Computed values

According to r2SCAN+rVV10, H2O adsorbed on Si(111)-(1×1)-H with monolayer H termination of the top Si atoms (0.87 intact molecules per nm²) (remark: not checked against measurements) has an adsorption energy (negative if bound) of -0.11 eV. At the rev-vdW-DF2 level, the N2 adsorption complex on fully NH-terminated TiN(111), the NH sitting in the following N layer positions (1.08 intact molecules per nm²) (remark: not checked against measurements; an idealized termination) shows an adsorption energy (negative if bound) of -0.10 eV. At the ωB97M-V//r2SCAN+rVV10 level, SiMe4 adsorbed on Ge(100)-(2×1), with one H on each dimer atom (0.78 intact molecules per nm²) (remark: not checked against measurements) shows an adsorption energy (negative if bound) of -0.37 eV. According to RPBE-D3//r2SCAN+rVV10, adsorbed SF6 on an isolated S-deficient MoS2 monolayer, one out of every 16 upper-face S atoms being absent (0.72 intact molecules per nm²) (remark: not checked against measurements) has an adsorption energy (negative if bound) of -0.26 eV. At the rev-vdW-DF2 level, TaBr4/TaSi2(10-12) (Si-terminated) (remark: this method missed its lab check) shows an adsorption energy E_ads (negative = bound) of -3.12 eV and a reaction energy of formation from solid tantalum, gaseous HBr and gaseous H2 of -5.44 eV. At the RPBE-D3//r2SCAN+rVV10 level, CF2 adsorbed on fluorinated β-Ga2O3(010) with 2.9 terminal and 8.7 bridging F per nm² (0.73 intact molecules per nm²) (remark: not checked against measurements; the surface is metastable, as it has a lower form; a bond of the surface opens) shows an adsorption energy (negative if bound) of -1.41 eV. At the HSE06-D3//r2SCAN+rVV10 level, hexafluoroacetylacetone (enol) adsorbed on amorphous HfO2 with 6.7 OH per nm² (0.84 intact molecules per nm²) (remark: not checked against measurements; one small patch, and a learned potential made the glass; at best metastable, as a reacted form is lower in r2SCAN+rVV10; a bond of the surface opens) shows an adsorption energy (negative if bound) of -1.21 eV. At the r2SCAN+rVV10 in VASP level, H2O on GaAs(110) with full OH coverage of the top Ga atoms and full H coverage of the top As atoms (one per atom) (0.74 intact molecules per nm²) (remark: not checked against measurements; the surface is metastable, as it has a lower form; at best metastable, as a reacted form is lower in r2SCAN+rVV10) shows an adsorption energy (negative if bound) of -0.72 eV. At the vdW-DF2 level, hexafluoroacetylacetone (enol) adsorbed on Co(0001), with a full layer of H in fcc hollows (1.19 intact molecules per nm²) (remark: not checked against measurements) shows an adsorption energy (negative if bound) of -0.55 eV. According to HSE06-D3//r2SCAN+rVV10, SF6 adsorbate on non-crystalline SiO2 with an areal density of 4.1 Si-CH3 groups per nm² (0.69 intact molecules per nm²) (remark: not checked against measurements; one small patch, and a learned potential made the glass) has an adsorption energy (negative if bound) of -0.35 eV. At the rev-vdW-DF2 level, SiF3CH3* on the Ni-terminated δ-Ni2Si(100) surface (axes b < a < c) (remark: this method missed its lab check) shows an adsorption energy E_ads (negative = bound) of -0.42 eV and a formation energy relative to CH4(g), SiH4(g), HF(g) and H2(g) of -4.29 eV. According to RPBE//rev-vdW-DF2, TiCl4 adsorbed on C54-TiSi2(111) with Si termination (remark: the same calculation in rev-vdW-DF2 missed its lab check) has an adsorption energy E_ads (negative = bound) of 0.67 eV and a reaction energy of formation from solid titanium, gaseous HCl and gaseous H2 of -3.99 eV. According to rev-vdW-DF2//r2SCAN+rVV10, C2H4-adsorbed hydroxylated anatase TiO2 (001) surface, 4.7 terminal OH groups/nm² (0.78 intact molecules per nm²) (remark: not checked against measurements; the real surface's reconstruction is left out) has an adsorption energy (negative if bound) of -0.35 eV. At the RPBE-D3//r2SCAN+rVV10 level, MeOH adsorbed on a free monolayer of WS2 (0.72 intact molecules per nm²) (remark: not checked against measurements) shows an adsorption energy (negative if bound) of -0.22 eV. According to RPBE//rev-vdW-DF2, CH2CHOH adsorbed on Rh(111) (remark: the same calculation in rev-vdW-DF2 missed its lab check) has an adsorption energy E_ads (negative = bound) of -0.26 eV and a formation energy relative to CH4(g), H2O(g) and H2(g) of 2.89 eV. At the vdW-DF2 level, MoOCl4 on the bare NiAl(110) surface (1.08 intact molecules per nm²) (remark: the same calculation in r2SCAN+rVV10 missed its lab check; at best metastable, as a reacted form is lower in r2SCAN+rVV10) shows an adsorption energy (negative if bound) of -2.39 eV. At the RPBE//rev-vdW-DF2 level, Ir(111) with adsorbed PH3 (remark: the same calculation in rev-vdW-DF2 missed its lab check; some starts fell apart, so it may be short-lived) shows an adsorption energy E_ads (negative = bound) of -1.31 eV. At the rev-vdW-DF2 level, AlH3(N(CH3)3) adsorbed at the Al/Ir-terminated (110) face of IrAl (remark: this method missed its lab check) shows an adsorption energy E_ads (negative = bound) of -3.66 eV and a formation energy taking Al(s), CH4(g), NH3(g) and H2(g) as the reference states of -1.06 eV. At the RPBE-D3//r2SCAN+rVV10 level, SiCl4 adsorbed on fluorinated MgO(111), with 13.1 bridging F per nm² (1.09 intact molecules per nm²) (remark: not checked against measurements) shows an adsorption energy (negative if bound) of -0.39 eV. At the HSE06-D3//r2SCAN+rVV10 level, CH4 adsorbed at the hydroxylated (111) facet of bixbyite-structured In2O3 bearing 3.4 bridging OH groups per nm² (0.56 intact molecules per nm²) (remark: not checked against measurements) shows an adsorption energy (negative if bound) of -0.29 eV. At the r2SCAN+rVV10 level, O3(ads) on Si0.5Ge0.5(100)-(2×1)-Cl, with two Cl per dimer, one on each atom (0.82 intact molecules per nm²) (remark: not checked against measurements; one random arrangement of the alloy; at best metastable, as a reacted form is lower in r2SCAN+rVV10; a bond of the surface opens) shows an adsorption energy (negative if bound) of -1.52 eV. At the rev-vdW-DF2 level, Mo(110) with adsorbed MoO2F2 (remark: this method missed its lab check) shows an adsorption energy E_ads (negative = bound) of -4.05 eV and a formation energy taking Mo(s), HF(g), H2O(g) and H2(g) as the reference states of -4.48 eV. At the r2SCAN+rVV10//rev-vdW-DF2 level, H2 adsorbed on Ru(0001) already carrying 7.9 H adatoms per square nanometre (slab area 1.02 × 10⁻¹⁴ cm² per cell) (remark: the same calculation in rev-vdW-DF2 missed its lab check on clean surfaces) shows an adsorption energy E_ads (negative = bound) of -0.68 eV. According to r2SCAN+rVV10//rev-vdW-DF2, cyclo[C(CH3)CH2CH2CH2CH] adsorbed on Al/Sc-terminated Al3Sc(111) (remark: the same calculation in rev-vdW-DF2 missed its lab check) has an adsorption energy E_ads (negative = bound) of -0.68 eV and a formation energy w.r.t. CH4(g) + H2(g) of 5.27 eV.